Pd9 Sb2 Sc1 (P4/mmm) by DFT-r2SCAN => unscreened plasma energy of free electrons 2.85 eV, least unscreened plasma energy over polarisations 2.01 eV, sunlight absorbed by an opaque piece 39 %, daylight through a 10 nm film 16 %, width of hyperbolic range 0.00 eV, mean interband ε2 from 800 to 2500 nm 43